Simulation summary

RPBE gives vanadium on the silicon site in orthorhombic titanium disilicide (Fddd, no. 70) (a < b < c) (remark: not checked against measurements) a formation energy relative to that of V's most stable site (extreme Ti-rich limit, where a native defect costs no energy) of 0.07 eV, a formation energy relative to that of V's most stable site (extreme Si-rich limit, where a native defect costs no energy) of 5.12 eV and a formation energy relative to that of V's most stable site (chemical potentials midway between their two extremes) of 2.59 eV.
PBEsol gives vanadium on the molybdenum site in tetragonal molybdenum disilicide (I4/mmm, no. 139) (remark: not checked against measurements) a formation energy relative to that of V's most stable site (extreme Mo-rich limit, where a native defect costs no energy) of 1.80 eV, a formation energy relative to that of V's most stable site (extreme Si-rich limit, where a native defect costs no energy) of 0.00 eV and a formation energy relative to that of V's most stable site (chemical potentials midway between their two extremes) of 0.00 eV.
r²SCAN predicts that V on Si's site in CoSi (P213) (remark: not checked against measurements) has a formation energy relative to that of V's most stable site (extreme Co-rich limit, where a native defect costs no energy) of 0.00 eV, a formation energy relative to that of V's most stable site (extreme Si-rich limit, where a native defect costs no energy) of 1.29 eV and a formation energy relative to that of V's most stable site (chemical potentials midway between their two extremes) of 0.00 eV.
r²SCAN gives V on Si's site in CoSi2 (Fm-3m) (remark: not checked against measurements) a formation energy relative to that of V's most stable site (extreme Co-rich limit, where a native defect costs no energy) of 0.69 eV, a formation energy relative to that of V's most stable site (extreme Si-rich limit, where a native defect costs no energy) of 1.16 eV and a formation energy relative to that of V's most stable site (chemical potentials midway between their two extremes) of 0.92 eV.